reaction Ir(EtCp)(chd)* → Ir(cyclo[C(CHCH3)CHCHCHCH])(chd)* + H* on Ir(211) precovered with 7.7 NH per nm², 1.82 nm² cell, chd: 1,3-cyclohexadiene
functional: harmonic transition-state theory on rev-vdW-DF2
remark: this method missed its lab check on clean surfaces' barriers; an adsorbate's ring lies on the surface, and has nearly left its metal; may be too fast, as any rise to the separated fragments isn't counted
log10 of the forward rate constant in s⁻¹ at 200 °C: 3.7
log10 of the forward rate constant in s⁻¹ at 300 °C: 5.4
log10 of the forward rate constant in s⁻¹ at 400 °C: 6.6

the reaction MoO2(acac)2* → MoO(acac)2* + O* on Mo(321) precovered with 5.4 Al per nm², 1.67 nm² cell, acac: acetylacetonate
functional: harmonic transition-state theory on rev-vdW-DF2
remark: this method missed its lab check on clean surfaces' barriers; may be too fast, as any rise to the separated fragments isn't counted
log10 of the forward rate constant in s⁻¹ at 200 °C: 3.1
log10 of the forward rate constant in s⁻¹ at 300 °C: 5.1
log10 of the forward rate constant in s⁻¹ at 400 °C: 6.5
log10 γ at 300 °C, γ = reaction probability per gas-surface collision: 0.0

reaction Ru(EtCp)2* → Ru(cyclo[C(CHCH3)CHCHCHCH])(EtCp)* + H* on Ru(0001) precovered with 7.5 CO per nm², 1.59 nm² cell
functional: harmonic transition-state theory on RPBE//rev-vdW-DF2
remark: may be too fast, as any rise to the separated fragments isn't counted; the reactant is unbound in this method, so this means little
log10 of the forward rate constant in s⁻¹ at 200 °C: 4.7
log10 of the forward rate constant in s⁻¹ at 300 °C: 6.1
log10 of the forward rate constant in s⁻¹ at 400 °C: 7.2

ligand dissociation step (cyclo[C(CHCH<sub>3</sub>)CHCHCHCH])Rh(CHD)(ad) → cyclo[C(CHCH<sub>3</sub>)CHCHCHCH](ad) + Rh(CHD)(ad) on the (100) facet of Rh, chd: 1,3-cyclohexadiene
functional: harmonic transition-state theory on optB88-vdW//rev-vdW-DF2
remark: the same calculation in rev-vdW-DF2 missed its lab check on barriers; a bond is so stretched that an adsorbate may be little more than its pieces; an adsorbate's ring lies on the surface, and has nearly left its metal; the barrier may be far too high, as the path may not begin at the reactant's lowest pose; the path may not begin at the reactant's pose; DFT didn't follow the whole path
log10 of the forward rate constant in s⁻¹ at 200 °C: 8.2
log10 of the forward rate constant in s⁻¹ at 300 °C: 9.0
log10 of the forward rate constant in s⁻¹ at 400 °C: 9.6